At the r2SCAN level, Al located at the Σ7 (321)[-111] symmetrical tilt grain boundary in body-centred cubic Mo (substituting on the most compressed Mo site, one solute atom per 0.93 nm²) (remark: this method missed its lab check) shows an E_seg relative to a substitutional site in bulk Mo (negative if bound) of -0.41 eV.